Calculated properties

Crystal	Space group	System	Method	r$_{min}$(Sb–O), charge state q = +3 [Å]	off-centre displacement of the Sb atom at charge +3 [Å]	r$_{min}$(Sb–O), charge state q = +1 [Å]	off-centre displacement of the Sb atom at charge +1 [Å]
ordered Mg$_{0.5}$Zn$_{0.5}$O	No. 26	substitutional antimony impurity at the magnesium site (Sb$_{\mathrm{Mg}}$), atomically ordered alloy	r2SCAN	1.91	0.25	2.02	0.14